Simulation summary

| Compound | Symmetry | System | Method | Remark | Result |
|---|---|---|---|---|---|
| tetragonal HfSnS4 | I-4 | - | DFT-PBEsol | - | elastic Debye temperature 134.8 K |
| Al5As3P2 | R3m | - | DFT-r2SCAN | - | formation energy -0.67 eV per atom |
| monoclinic Sn7Ge | Cm | - | DFT-HSE06 | - | density of states within about 0.4 eV of the Fermi level 0.051 states/eV per atom |
| orthorhombic Ta3Nb5Au2 | Amm2 | at 2 GPa | N12 | - | density of states within about 0.2 eV of the Fermi level 0.901 states/eV per atom |
| trigonal NaAgTiF6 | P312 | - | DFT (LDA) | doubtful | hole mass (harmonic mean over directions) 6.508 m_e |
| Al2Ga2SbAs3 | Pmm2 | +1.5% biaxial strain in the (001) plane, other dimensions held | DFT-HSE06 | - | theoretical band gap 1.16 eV |
| tetragonal La2PdZnAs2O2 | P-4m2 | - | DFT-r2SCAN | - | density of states within about 0.2 eV of the Fermi level 0.442 states/eV per atom |
| hexagonal BaCaO2 | P63/mmc | - | HISS | - | elastic Debye temperature 408.8 K |
| cubic TlPN2 | Fd-3m | - | DFT-r2SCAN | - | theoretical smallest direct gap 1.404 eV |
| Mg4SSe2Te | P-4m2 | - | DFT-HSE06 | - | theoretical band gap 2.83 eV |
| tetragonal WPd2In | P4/mmm | - | DFT (LDA) | - | density of states within about 0.2 eV of the Fermi level 0.608 states/eV per atom |
| Sc2O2S | P-3m1 | -3% uniaxial strain along [0001] | DFT-PBEsol | - | theoretical smallest direct gap 2.894 eV |